Simulation summary

Calculations on gaseous SiH3(dmae) (name: (2-dimethylaminoethoxy)silane) with ωB97M-V//ωB97X-D3(BJ) yield a proportion of N 2p character in the vertically ionised molecular orbital of 58 %, a proportion of H 1s character in the vertically ionised molecular orbital of 28 %, a proportion of C 2p character in the vertically ionised molecular orbital of 6 % and an RMS radius of the vertically ionized orbital of 1.9 Å.